crystal & symmetry & theory & volume per atom [Å^3/atom] \\
\hline
orthorhombic CdHg$_{2}$SeTe$_{2}$ & Cmc2$_{1}$ & PBEsol & 32.3 \\
tetragonal ErRuAuSn & I-4m2 & PET-OMat-S (machine-learned potential) & 19.5 \\
CaC12 & P6/mmm & r2SCAN+D3(BJ) & 9.4 \\
Co3CuO & Pm-3m & SevenNet-0 (machine-learned potential) & 11.1 \\
orthorhombic Nb$_{3}$AgHg & Fmm2 & r2SCAN+SOC & 18.3 \\
Ba2SrFeSn2O9 & P3m1 & MACE-MPA-0 (machine-learned potential) & 14.0 \\
Hf2Mn3Ga & P63/mmc & r2SCAN & 14.3 \\
monoclinic La$_{4}$H$_{8}$Br$_{3}$Cl & Pm & BEEF-vdW & 19.4 \\
Mg3Pt7 & C2/m & r2SCAN & 15.3 \\
monoclinic Ga$_{2}$B$_{3}$P$_{5}$ & Cm & PET-OMat-S (machine-learned potential) & 14.9 \\
orthorhombic CaIn$_{2}$O$_{4}$ & Cmcm & PBEsol & 12.6 \\
monoclinic La$_{4}$Co$_{2}$Zn$_{3}$ & P2/m & MACE-MPA-0 (machine-learned potential) & 23.6 \\
orthorhombic V$_{2}$Ga & Fmmm & PBEsol & 13.5 \\
rhombohedral SrLa$_{2}$ZrO$_{6}$ & R3 & HSE06 & 16.0 \\
tetragonal Ta$_{2}$Mo$_{3}$ & P4/mmm & r2SCAN & 16.4 \\
monoclinic RbTl$_{3}$La$_{2}$In$_{2}$O$_{8}$ & C2/m & r2SCAN & 17.5 \\